{"formula": "alpha-Ti", "case": "vacancy-mediated Ta diffusion on the Ti sublattice, path: the lowest for long-range travel", "xc": "DFT (PBEsol)", "remark": "a rival form or path lies close; this method missed its lab check", "lowest principal value of the saddle's elastic dipole less the ground state's orientation average (positive if it expands the crystal) [eV]": -5.8, "middle principal value of the saddle's elastic dipole less the ground state's orientation average (positive if it expands the crystal) [eV]": -4.6, "highest principal value of the saddle's elastic dipole less the ground state's orientation average (positive if it expands the crystal) [eV]": 3.7}
{"formula": "bixbyite Y2O3", "case": "Be_i diffusion, path: the lowest for long-range travel, charge +2", "xc": "HSE06 hybrid DFT", "remark": "a rival form or path lies close; not checked against measurements", "lowest principal value of the saddle's elastic dipole less the ground state's orientation average (positive if it expands the crystal) [eV]": -13.1, "middle principal value of the saddle's elastic dipole less the ground state's orientation average (positive if it expands the crystal) [eV]": -1.2, "highest principal value of the saddle's elastic dipole less the ground state's orientation average (positive if it expands the crystal) [eV]": -0.1}
{"formula": "cubic Sc2O3", "sg": "Ia-3", "case": "Zr migration by the interstitial mechanism, path: the lowest for long-range travel, charge +4", "xc": "r2SCAN meta-GGA", "remark": "not checked against measurements", "lowest principal value of the saddle's elastic dipole less the ground state's orientation average (positive if it expands the crystal) [eV]": 4.2, "middle principal value of the saddle's elastic dipole less the ground state's orientation average (positive if it expands the crystal) [eV]": 10.7, "highest principal value of the saddle's elastic dipole less the ground state's orientation average (positive if it expands the crystal) [eV]": 13.2}
{"formula": "Ni", "sg": "Fm-3m", "case": "Mg migration by the vacancy mechanism, path: the lowest for long-range travel, on Ni's site, paired with a vacancy of Ni", "xc": "DFT (PBEsol)", "remark": "the same calculation in RPBE missed its lab check", "lowest principal value of the saddle's elastic dipole less the ground state's orientation average (positive if it expands the crystal) [eV]": -2.4, "middle principal value of the saddle's elastic dipole less the ground state's orientation average (positive if it expands the crystal) [eV]": 0.6, "highest principal value of the saddle's elastic dipole less the ground state's orientation average (positive if it expands the crystal) [eV]": 8.4}
{"formula": "hexagonal La2O3", "sg": "P-3m1, No. 164", "case": "Co_i diffusion, path: the lowest for long-range travel within one plane, charge +1", "xc": "DFT (PBEsol)", "remark": "the supercell may bias an open shell's anisotropy; not checked against measurements", "lowest principal value of the saddle's elastic dipole less the ground state's orientation average (positive if it expands the crystal) [eV]": 6.5, "middle principal value of the saddle's elastic dipole less the ground state's orientation average (positive if it expands the crystal) [eV]": 9.0, "highest principal value of the saddle's elastic dipole less the ground state's orientation average (positive if it expands the crystal) [eV]": 14.6}
{"formula": "cubic ZrN", "case": "vacancy-mediated Sn diffusion on the Zr sublattice, path: the lowest for long-range travel", "xc": "RPBE", "remark": "a rival form or path lies close; not checked against measurements", "lowest principal value of the saddle's elastic dipole less the ground state's orientation average (positive if it expands the crystal) [eV]": 8.8, "middle principal value of the saddle's elastic dipole less the ground state's orientation average (positive if it expands the crystal) [eV]": 13.5, "highest principal value of the saddle's elastic dipole less the ground state's orientation average (positive if it expands the crystal) [eV]": 27.0}
{"formula": "Ag", "case": "vacancy-mediated Ga diffusion on the Ag sublattice, path: the lowest for long-range travel", "xc": "RPBE", "remark": "the same calculation in PBEsol missed its lab check", "lowest principal value of the saddle's elastic dipole less the ground state's orientation average (positive if it expands the crystal) [eV]": -0.1, "middle principal value of the saddle's elastic dipole less the ground state's orientation average (positive if it expands the crystal) [eV]": 0.4, "highest principal value of the saddle's elastic dipole less the ground state's orientation average (positive if it expands the crystal) [eV]": 3.9}
{"formula": "CuAu-I ordered In0.5Ga0.5As", "sg": "P-4m2, No. 115", "case": "interstitial vanadium diffusion, an ordered alloy, path: the lowest for long-range travel within one plane, charge +2", "xc": "DFT (PBEsol)", "remark": "an unconfirmed saddle; not checked against measurements", "lowest principal value of the saddle's elastic dipole less the ground state's orientation average (positive if it expands the crystal) [eV]": 3.3, "middle principal value of the saddle's elastic dipole less the ground state's orientation average (positive if it expands the crystal) [eV]": 5.1, "highest principal value of the saddle's elastic dipole less the ground state's orientation average (positive if it expands the crystal) [eV]": 6.6}
{"formula": "zircon-type HfSiO4", "case": "Ge_i diffusion, path: the lowest for long-range travel along one line, charge +4", "xc": "DFT (PBEsol)", "remark": "depends on the cell's size; a rival form or path lies close; not checked against measurements", "lowest principal value of the saddle's elastic dipole less the ground state's orientation average (positive if it expands the crystal) [eV]": -5.8, "middle principal value of the saddle's elastic dipole less the ground state's orientation average (positive if it expands the crystal) [eV]": -3.8, "highest principal value of the saddle's elastic dipole less the ground state's orientation average (positive if it expands the crystal) [eV]": 6.7}
{"formula": "cubic BAs", "sg": "F-43m", "case": "Hf migration by the interstitial mechanism, path: the lowest for long-range travel, charge 0", "xc": "DD-r²SCAN", "remark": "not checked against measurements", "lowest principal value of the saddle's elastic dipole less the ground state's orientation average (positive if it expands the crystal) [eV]": -3.9, "middle principal value of the saddle's elastic dipole less the ground state's orientation average (positive if it expands the crystal) [eV]": 2.2, "highest principal value of the saddle's elastic dipole less the ground state's orientation average (positive if it expands the crystal) [eV]": 21.2}
{"formula": "zinc-blende AlAs", "sg": "F-43m", "case": "In migration by the interstitial mechanism, path: the lowest for long-range travel, charge +1", "xc": "DD-r²SCAN", "remark": "a rival form or path lies close; not checked against measurements", "lowest principal value of the saddle's elastic dipole less the ground state's orientation average (positive if it expands the crystal) [eV]": -4.1, "middle principal value of the saddle's elastic dipole less the ground state's orientation average (positive if it expands the crystal) [eV]": -2.5, "highest principal value of the saddle's elastic dipole less the ground state's orientation average (positive if it expands the crystal) [eV]": 5.6}
{"formula": "zinc-blende GaP", "sg": "F-43m", "case": "He migration by the interstitial mechanism, path: the lowest for long-range travel, charge 0", "xc": "r2SCAN meta-GGA", "remark": "not checked against measurements", "lowest principal value of the saddle's elastic dipole less the ground state's orientation average (positive if it expands the crystal) [eV]": -2.5, "middle principal value of the saddle's elastic dipole less the ground state's orientation average (positive if it expands the crystal) [eV]": 3.2, "highest principal value of the saddle's elastic dipole less the ground state's orientation average (positive if it expands the crystal) [eV]": 3.2}
{"formula": "alpha-Al2O3", "sg": "R-3c, No. 167", "case": "Hf_i diffusion, path: the lowest for long-range travel along one line, charge +2", "xc": "DFT (PBEsol)", "remark": "not checked against measurements", "lowest principal value of the saddle's elastic dipole less the ground state's orientation average (positive if it expands the crystal) [eV]": -11.3, "middle principal value of the saddle's elastic dipole less the ground state's orientation average (positive if it expands the crystal) [eV]": 2.2, "highest principal value of the saddle's elastic dipole less the ground state's orientation average (positive if it expands the crystal) [eV]": 12.7}
{"formula": "wurtzite BeO", "case": "Br_i diffusion, path: the lowest for long-range travel within one plane, charge +1", "xc": "DFT (PBEsol)", "remark": "a rival form or path lies close; not checked against measurements", "lowest principal value of the saddle's elastic dipole less the ground state's orientation average (positive if it expands the crystal) [eV]": -8.2, "middle principal value of the saddle's elastic dipole less the ground state's orientation average (positive if it expands the crystal) [eV]": -0.3, "highest principal value of the saddle's elastic dipole less the ground state's orientation average (positive if it expands the crystal) [eV]": 4.8}
{"formula": "ZnO", "case": "vacancy-mediated Sc diffusion on the Zn sublattice, path: the lowest for long-range travel within one plane, charge -1", "xc": "HSE06 hybrid DFT", "remark": "a rival form or path lies close; not checked against measurements", "lowest principal value of the saddle's elastic dipole less the ground state's orientation average (positive if it expands the crystal) [eV]": -1.5, "middle principal value of the saddle's elastic dipole less the ground state's orientation average (positive if it expands the crystal) [eV]": 2.0, "highest principal value of the saddle's elastic dipole less the ground state's orientation average (positive if it expands the crystal) [eV]": 6.2}
{"formula": "BN", "sg": "F-43m", "case": "Ga migration by the interstitial mechanism, path: the lowest for long-range travel, charge +1", "xc": "DFT (PBEsol)", "remark": "a rival form or path lies close; not checked against measurements", "lowest principal value of the saddle's elastic dipole less the ground state's orientation average (positive if it expands the crystal) [eV]": -28.0, "middle principal value of the saddle's elastic dipole less the ground state's orientation average (positive if it expands the crystal) [eV]": -4.6, "highest principal value of the saddle's elastic dipole less the ground state's orientation average (positive if it expands the crystal) [eV]": 33.5}
{"formula": "Pt", "sg": "Fm-3m", "case": "Pd migration by the vacancy mechanism, path: the lowest for long-range travel, on Pt's site, paired with a vacancy of Pt", "xc": "DFT (PBEsol)", "remark": "a rival form or path lies close; this method missed its lab check", "lowest principal value of the saddle's elastic dipole less the ground state's orientation average (positive if it expands the crystal) [eV]": 0.1, "middle principal value of the saddle's elastic dipole less the ground state's orientation average (positive if it expands the crystal) [eV]": 2.9, "highest principal value of the saddle's elastic dipole less the ground state's orientation average (positive if it expands the crystal) [eV]": 11.6}
{"formula": "ZrSiO4", "sg": "I4_1/amd, No. 141", "case": "In_i diffusion, path: the lowest for long-range travel along one line, charge +3", "xc": "r2SCAN meta-GGA", "remark": "a rival form or path lies close; not checked against measurements", "lowest principal value of the saddle's elastic dipole less the ground state's orientation average (positive if it expands the crystal) [eV]": -20.4, "middle principal value of the saddle's elastic dipole less the ground state's orientation average (positive if it expands the crystal) [eV]": 4.4, "highest principal value of the saddle's elastic dipole less the ground state's orientation average (positive if it expands the crystal) [eV]": 6.5}